DFT results

According to MACE-MPA-0 (machine-learned potential), TiRuWN3 [Pm] has a lowest zone-center optical phonon frequency (negative if imaginary) of 75.88 1/cm.